Calculated properties

With r2SCAN on r2SCAN+rVV10 geometries, we obtain for a surface Ru atom (bonded to 9 Ru, and to Al of the adsorbate; level with the adsorbate-free surface's top heavy atom; one of 2 alike) beside reacted AlMe2(OiPr) (split into C4H10AlO (on Ru) and CH3 (on Ru)) on bare Ru(0001) (coverage 0.99 per nm²) (remark: other products may be lower) a Q_Bader of Ru (ground state) of -0.45 e and a Ru Bader charge (core-hole state, incl. hole charge) of -0.66 e.